Calculated properties

Task: estimate the rev-vdW-DF2 with spin-orbit coupling result for a 6-layer stack of BN in Ab Bc Ab Bc Ca Ab stacking (site letters run upward through the stack, cations lowercase and anions uppercase) (remark: not checked against measurements).
Answer: V_2 − V_1 (mean electrostatic potential at each layer's atoms, layers numbered from the bottom) 157.1 mV, V_3 − V_2 (mean electrostatic potential at each layer's atoms, layers numbered from the bottom) -128.8 mV, V_4 − V_3 (mean electrostatic potential at each layer's atoms, layers numbered from the bottom) 136.5 mV, V_5 − V_4 (mean electrostatic potential at each layer's atoms, layers numbered from the bottom) 139.9 mV and V_6 − V_5 (mean electrostatic potential at each layer's atoms, layers numbered from the bottom) 108.0 mV

Task: estimate the TASK result for an O vacancy with 2 N in place of 2 O beside it near the interface of HfO2 on Si(001) (0.3 Å from the upper (001) face of Si, interface 1, into amorphous HfO$_2$) (remark: one site in one model; shallow levels aren't counted; the defect moves or rebonds away from this site; includes a wider rearrangement of the stack).
Answer: stable defect charge state q from VBM to CBM of Si 0.00 e

Q: What does TASK on r²SCAN geometries give for AlSb (F-43m) with Zn on 3.12% of the Al sites (5.4×10²⁰ cm⁻³) (periodic array of neutral dopants, at the undoped r2SCAN+rVV10 lattice, no spin-orbit coupling) (remark: the same calculation in HSE06 missed its lab check)?
A: The rigid-band m*$_{opt}$ of the dopant-free host at matched hole concentration is 0.409 m_0 and the unscreened plasma energy of the undoped host in the rigid-band approximation at the same hole concentration is 1.34 eV.

Task: estimate the optB88-vdW//rev-vdW-DF2 result for the reaction Rh(acac)3* → Rh(acac)2* + acac* on Rh(211) precovered with 5.6 O per nm² (1.78 nm² cell, acac: acetylacetonate) (remark: the same calculation in rev-vdW-DF2 missed its lab check on clean surfaces' barriers; DFT didn't follow the whole path).
Answer: activation energy from the adsorbed reactant 1.05 eV

Task: estimate the rev-vdW-DF2//r²SCAN+rVV10 result for trifluoroacetylacetone (enol) adsorbed on bare monoclinic ZrO2(-111) (intact molecule, surface coverage 0.75 nm^-2) (remark: not checked against measurements; at best metastable, as a reacted form is lower in r2SCAN+rVV10).
Answer: adsorption energy (negative if bound) -1.85 eV

Task: estimate the r²SCAN result for the (10$\bar{1}$1) face of zirconium diboride (ZrB$_2$) in P6/mmm (AlB2-type structure, 17.4 Å slab, relaxed in the 1×1 cell, cut between atomic planes 1.45 Å apart, with B outermost on both sides, for the Zr atom 0.21 Å below the outermost atom).
Answer: outward displacement from the ideal bulk position 0.01 angstrom, in-plane shift Δr$_∥$ from the bulk lattice site 0.03 angstrom, net Bader charge 1.66 e and closest Zr-B contact 2.464 angstrom

Q: What does optB88-vdW//rev-vdW-DF2 give for the splitting of surface-bound N$_2$H$_4$ into 2 surface-bound NH$_2$ fragments on the (110) face of molybdenum already carrying 7.1 CO per square nanometer (slab cell with a surface area of 1.12 nm²) (remark: the same calculation in rev-vdW-DF2 missed its lab check on clean surfaces' barriers)?
A: The activation energy from the adsorbed reactant is 0.56 eV, the reverse activation barrier from the separately adsorbed products is 2.86 eV and the transition-state energy relative to that on the clean surface, both referenced to the gas phase is -0.31 eV.

Q: What does r²SCAN give for a carbon antisite on the silicon site paired with a magnesium substitutional on silicon in 4H-silicon carbide in P6$_3$mc (charge-state-specific ground-state geometry) (remark: the spin is unsure; its two charges lie on unlike sites or axes; not checked against measurements)?
A: The charge-state transition level (0/-) referenced to the VBM is 0.66 eV, the pressure dependence of the (0/-1) level above E$_V$, d(E$_T$ − E$_V$)/dP is -31 meV/GPa and the d[E$_C$ − ε(0/-1)]/dP is 33 meV/GPa.